Mo3Si (Pm-3n), Cr3Si-type structure, in shear on (001) along [110], other stresses relaxed; PBEsol; true shear stress (at 21% shear strain): 20.4 GPa; true shear stress (at 24.5% shear strain): 21.9 GPa; true shear stress (at 28% shear strain): 22.5 GPa; true shear stress (at 31.5% shear strain): 21.9 GPa
ZrN (zirconium nitride) (Fm-3m, cubic), constant hydrostatic P = −2 GPa, (110)[1-10] shear, other σij relaxed, stress and strain referenced to the state under P alone; PBEsol (remark: past the first instability in r2SCAN); true shear stress (at 14% shear strain): 25.5 GPa; true shear stress (at 17.5% shear strain): 26.5 GPa; true shear stress (at 21% shear strain): 26.2 GPa; true shear stress (at 24.5% shear strain): 24.9 GPa